Compound & Case & Method & Angle between the new bond and the bond to the leaving group [degrees] \\
\hline
reaction intermediate for cleavage of the Mo–O bond in MoO$_{2}$(OH)-OMoO$_{2}$OH (MoO$_{3}$ cluster model) by NH$_{3}$ in aqueous solution & 3 further explicit waters, etchant at 1 mol/L, a path on which the metal first binds the new group; at this point: with the bond whole and a new group other than water on the metal & B3LYP-D4/C-PCM & 157 \\